With r²SCAN with HSE06 band edges, we obtain for the point defect S_P in CuMgP (#62) (remark: further charges may be stable) a (0/+) level relative to the valence band maximum of 0.48 eV and a (0/+) level's depth below the conduction band minimum of 0.01 eV.

Calculations on the point defect F_i in zincblende Si0.5Ge0.5 (alloy with ordered site occupancy) with r2SCAN meta-GGA (remark: F_i(+1) can rearrange into a lower defect; F_i can rearrange into a lower defect) yield a (−/+) level relative to the valence band maximum of 0.14 eV.